First-principles data

According to PBEsol+U, a (100) slab of monoclinic ZrCuF6 [C2/m] (film 8.6 angstroms in thickness) has a largest spin moment on one atom of 0.808 μB.
At the GGA-PBEsol level, carbon replacing arsenic (C_As) (site 1 of 2) in monoclinic ordered NbAs0.25P0.75 [Cm] (sublattice concentration 1/4) (remark: doubtful: the average over energy may be far from the value at the Fermi level itself, and can even change the other way) shows a density of states within about 0.4 eV of the Fermi level of 0.361 states/eV per atom.
According to vdW-DF3-opt1, trigonal Zr12O3N [P312] has a density of states within about 0.4 eV of the Fermi level of 0.639 states/eV per atom and an energy of mixing from Zr3O and Zr3N in the P-31c structure of -1.594 meV/atom.
At the HSE level, monoclinic BaBOF3 [P21/c] shows a theoretical widest gap near the Fermi level of 8.723 eV and a theoretical gap between filled and empty levels of 8.723 eV.
At the r²SCAN level, trigonal CdMg5SSe5 [P31m] shows an electron effective mass of 0.22 m_e.
According to GGA-PBEsol, germanium replacing gallium (Ge_Ga) in TlSe-type In0.5Ga0.5Te [I4/mcm] (sublattice concentration 1/8) has a theoretical gap between filled and empty levels of 0.000 eV.
According to HSE, a (010) slab of orthorhombic GeS2 [Fdd2] (film 20.7 angstroms in thickness) has an electron affinity of 4.25 eV.
At the GGA-PBEsol level, a (100) thin film of NbTa6 (roughly 10 Å in thickness, a {210} face of the cubic parent, outermost tantalum substituted with vanadium) shows a density of states within about 0.2 eV of the Fermi level of 1.282 states/eV per atom.
According to HSE, magnesium replacing calcium (Mg_Ca) (14-fold site) in trigonal Sn3Ca9O2 [P-3m1] (sublattice concentration 1/18) has a theoretical widest gap near the Fermi level of 0.406 eV and a theoretical gap between filled and empty levels of 0.406 eV.
According to AM05, tetragonal Pb4CaS5 [I4/m] has a theoretical widest gap near the Fermi level of 1.160 eV and a theoretical gap between filled and empty levels of 1.160 eV.
At the rev-vdW-DF2 level, a (110) slab of tetragonal RhNb4Ti4 [I4/mmm] (film 13.6 angstroms in thickness) shows a density of states within about 0.2 eV of the Fermi level of 1.370 states/eV per atom.
At the r²SCAN level, La2Sc2BiSb [I4mm] shows a density of states within about 0.4 eV of the Fermi level of 1.267 states/eV per atom, a shear modulus (Hill average) of 32.95 GPa, a Young's modulus (Hill average) of 84.18 GPa, an elastic constant C11 of 97.41 GPa, an elastic constant C12 of 47.83 GPa and an elastic constant C13 of 39.63 GPa.